When Ba2GeSe4 [P21/m] (at 300 K) is calculated with r²SCAN+rVV10, the percentage ratio of third-order to harmonic forces under classical thermal sampling is 20, the four-phonon share of heat-carrying phonon scattering in per cent is 18 and the percent of lattice heat conduction due to interband phonon tunneling is 19.
We ran r²SCAN+U on Ni4MgO8 [R-3m] (at 600 K) and found that its percentage ratio of third-order to harmonic forces under classical thermal sampling is 18, its four-phonon share of heat-carrying phonon scattering in per cent is 6 and its percent of lattice heat conduction due to interband phonon tunneling is 4.
We ran r²SCAN on FeSi-type OsSi (at 600 K) and found that its percentage ratio of third-order to harmonic forces under classical thermal sampling is 18, its four-phonon share of heat-carrying phonon scattering in per cent is 10 and its percent of lattice heat conduction due to interband phonon tunneling is 2.
When ZnK2P2O7 [P42/mnm] (at 300 K) is calculated with r²SCAN, the percentage ratio of third-order to harmonic forces under classical thermal sampling is 14, the four-phonon share of heat-carrying phonon scattering in per cent is 17 and the percent of lattice heat conduction due to interband phonon tunneling is 29.